SrSc4Zn5 (P4/mmm), (110) surface, 9.6 Å film by vdW-DF3-opt1 => electronic density of states near the Fermi level (within about 0.2 eV) 1.043 states/eV per atom
Pd₄Ag₅(001) (I4/mmm), 6.0 Å film by HSE06 (remark: doubtful) => electronic density of states near the Fermi level (within about 0.2 eV) 0.257 states/eV per atom
ordered Ta₀.₅Nb₀.₅Ge₂ (C2/m) by PBEsol+SOC => electronic density of states near the Fermi level (within about 0.2 eV) 0.290 states/eV per atom
LaPtAuSi₂ (P4/nmm) by SCAN+rVV10 => electronic density of states near the Fermi level (within about 0.2 eV) 0.307 states/eV per atom